Oxygen interstitial at an a-type edge dislocation threading along [0001] in carborundum (space group P63mc) (4H stacking, [0001] line with b = 1/3⟨11-20⟩, glide on (1-100), lowest-energy reconstruction found for the core, single defect per 10.1 Å length of dislocation) was studied in HSE06 on r²SCAN geometries (remark: the same calculation in r2SCAN missed its lab check in Si; the clean core has a lower form, which was corrected for; may not be converged with the cell's size; a better reconstructed core would probably bind less), where its binding energy to the dislocation (positive = attractive) for a mid-gap Fermi level, charge state +1 at the core and 0 in the bulk equals 6.64 eV and its defect–dislocation binding energy for q = 0, positive for attraction equals 6.46 eV.
Si-site S impurity at the 30-degree Shockley partial dislocation in elemental silicon (space group Fd-3m) (Burgers vector 1/6⟨112⟩, line along ⟨110⟩, glide plane (111), core structure: glide set, with its core atoms paired along the line, one defect per 15.4 Å of line) was studied in r2SCAN meta-GGA (remark: this method missed its lab check), where its binding energy to the dislocation (positive = attractive) for a mid-gap Fermi level, charge state 0 at the core and +1 in the bulk equals 1.08 eV and its defect–dislocation binding energy for q = 0, positive for attraction equals 1.28 eV.